Calculated properties

We ran RPBE on C15 LaNi2 [Fd-3m, no. 227] (remark: +3.50 eV on another face) and found that its RPBE adsorption energy of C relative to that of O is 3.212 eV.